Task: estimate the r2SCAN meta-GGA result for Sc2CrC3 [Pbam, No. 55].
Answer: median-to-maximum ratio of the plasma frequencies along the three principal axes 0.51, solar absorption efficiency of a flat surface 52 %, luminous transmittance in daylight (200 nm film) 0.00 %, plasmonic figure of merit −ε′/ε″ at 555 nm 0.00, optical reflectance for 555 nm light 40 % and polarised reflectance contrast ΔR at 555 nm 9 points

Task: estimate the r2SCAN+rVV10 result for Ac5Sb4Te [Immm, No. 71].
Answer: compression modulus 54 GPa

Task: estimate the r2SCAN+rVV10, from the optical spectrum result for SrBiSb [P21/m, No. 11].
Answer: plasma frequency of the Drude term 1.71 eV

Q: What does Boltzmann equation in the hybrid HSE06 give for Sr6SnO8 [Fm-3m, No. 225]?
A: The ratio of coherences' conductivity κ_C to total lattice thermal conductivity at 300 K (Boltzmann equation, HSE06) is 6.92 %, the κ_ph anisotropy ratio (max/min, 300 K, HSE06-BTE) is 1.00, the smallest principal value of the HSE06 BTE lattice thermal conductivity tensor at 300 K is 5.04 W/(m·K), the mode-averaged relative phonon linewidth ⟨Γ/ω⟩ (HSE06 + BTE, 300 K) is 2.80 % and the orientation-averaged phonon thermal conductivity at 300 K calculated with the HSE06 hybrid functional is 5.04 W/(m·K).

Q: What does TASK give for Mg3Se2S [Cmc21, No. 36]?
A: The calculated offset of the lowest direct gap above the band gap from the TASK meta-GGA is 0.00 eV.

Task: estimate the optB86b-vdW result for SnP2Se6 [R3, No. 146].
Answer: ρ_calc 4.69 g/cm3 and decomposition energy (negative if stable) 4 meV/atom

Q: What does r2SCAN meta-GGA give for a (010)-oriented Ni2Se surface [Cmcm, No. 63]?
A: The vacuum work function is 4.8 eV.

Q: What does a photodiode's simulation (drift-diffusion, with HSE06's gap and AMSET on r2SCAN's bands) give for KNa2AgO2 [Pnnm, No. 58] (wavelength: 248, thickness: 2000, diameter: 50, bias: 3, gap: HSE06, bands: semilocal)?
A: The photodiode 3 dB bandwidth is 0.40 GHz, the photodiode quantum efficiency (QE) at 248 nm is 100 %, the bandwidth-efficiency product is 0.40 GHz and the saturation photocurrent density is 17.3 A/cm².